Computed values

We ran PBE0 on LiRhSe2 (No. 164) (under 4 GPa) and found that its calculated minimum vertical band gap is 2.278 eV.
We ran hybrid DFT (HSE06) on GeSi2 (No. 180) and found that its electronic density of states near the Fermi level (within about 0.2 eV) is 0.326 states/eV per atom.
When SrO2 (C2/c) (+1.5% shear strain between [010] and [001]) is calculated with DFT (r2SCAN), the total energy per atom referenced to zero strain is 0.345 meV/atom and the shearing stress is 0.477 GPa.
When Ir3Sn4 (No. 166) is calculated with MACE-MPA-0 (machine-learned potential), the GH is 41.57 GPa, the VRH Young's modulus is 114.1 GPa, the elastic constant C11 is 177.7 GPa, the elastic constant C12 is 129.2 GPa, the elastic constant C13 is 122.8 GPa and the elastic constant C33 is 250.1 GPa.
We ran DFT (PBEsol) on NbMoIr2Co4 (Cmmm) and found that its enthalpy of formation is -0.2 eV per atom.
We ran hybrid DFT (HSE06) on KMnBiCl6 (P312) (spins alternating (0001) planes) and found that its calculated band gap Eg is 4.8 eV.
When CuNi2Ti5 (No. 44) (at the lattice parameters of Ni2CuAl5) is calculated with rMS-RPBEl, the electronic density of states near the Fermi level (within about 0.2 eV) is 1.229 states/eV per atom.
We ran DFT (PBEsol) on Mg2Se3TeZn2 (No. 156) and found that its volumetric mass density is 4.396 g/cm³, its ⟨dNN⟩ is 2.524 angstrom, its lattice parameter a is 4.148 angstrom, its c-axis lattice parameter is 13.79 angstrom and its average of the 4 shortest interatomic distances from the Mg site is 2.609 angstrom.
We ran OFR2 on CaGaMg5Sn (No. 15) and found that its electronic density of states near the Fermi level (within about 0.4 eV) is 0.344 states/eV per atom.
When B2NP (No. 122) is calculated with DFT (PBEsol), the elastic constant C13 is 126.2 GPa, the elastic constant C33 is 462.4 GPa, the elastic constant C44 is 258.7 GPa, the νH is 0.146, the Vickers hardness HV from an empirical formula is 34.00 GPa and the polycrystalline longitudinal elastic wave velocity vl is 12.93 km/s.
When As5La6P (No. 12) (sheared by +1.5% between the [001] and [010] axes) is calculated with BEEF-vdW, the electronic density of states near the Fermi level (within about 0.4 eV) is 0.136 states/eV per atom, the total energy per atom referenced to zero strain is 0.849 meV/atom and the shearing stress is 0.608 GPa.
We ran SCAN+rVV10 on BiSbSeTe2 (No. 160) and found that its calculated band gap Eg is 0.2 eV.